Calculated properties

(111) YRu2B2 surface (#70) by RPBE (remark: on (111), O next to Y, H to Ru and Y) -> ΔE‡(H2O* dissociation, RPBE) 0.34 eV, RPBE energy of the H2O dissociation transition state relative to the gas-phase molecule and clean surface -0.453 eV
TaIr3Al2 (P4/mmm), (001) surface by RPBE (remark: on the second side of (001), O next to Al, H to Al and Ir) -> ΔE‡(H2O* dissociation, RPBE) 0.33 eV, RPBE energy of the H2O dissociation transition state relative to the gas-phase molecule and clean surface -0.14 eV
MgTi5Ga3 (P63/mcm), (10-10) surface by RPBE (remark: on the Ti2Ga side of (10−10), next to Ti) -> ΔE‡(H2O* dissociation, RPBE) 0.29 eV, RPBE energy of the H2O dissociation transition state relative to the gas-phase molecule and clean surface -0.256 eV, DFT-RPBE energy of side-by-side H2O dissociation products -2.03 eV
TiTaSi (Fmmm), (111) surface by RPBE (remark: on (111), O next to Ti, H to Ta and Ti) -> ΔE‡(H2O* dissociation, RPBE) 0.31 eV, RPBE energy of the H2O dissociation transition state relative to the gas-phase molecule and clean surface -0.435 eV, DFT-RPBE energy of side-by-side H2O dissociation products -1.98 eV
Ta2NbOs (Fm-3m), (110) surface by RPBE (remark: on (110), O next to Nb and Ta, H to Os and Ta) -> ΔE‡(H2O* dissociation, RPBE) 0.41 eV, RPBE energy of the H2O dissociation transition state relative to the gas-phase molecule and clean surface -0.10 eV, DFT-RPBE energy of side-by-side H2O dissociation products -2.00 eV
(111) TaWB2 surface (#38) by RPBE (remark: on the TaB side of (111), O next to Ta, H to B and Ta) -> ΔE‡(H2O* dissociation, RPBE) 0.50 eV, RPBE energy of the H2O dissociation transition state relative to the gas-phase molecule and clean surface -0.16 eV, DFT-RPBE energy of side-by-side H2O dissociation products -1.39 eV
(11-2) Y5Mo2O12 surface (#12) by RPBE (remark: on (11−2), O next to Y, H to O and Y) -> ΔE‡(H2O* dissociation, RPBE) 0.04 eV
(110) LiNiRuSi surface (#216) by RPBE (remark: on (110), O next to Li, H to Ru) -> ΔE‡(H2O* dissociation, RPBE) 0.40 eV, RPBE energy of the H2O dissociation transition state relative to the gas-phase molecule and clean surface -0.057 eV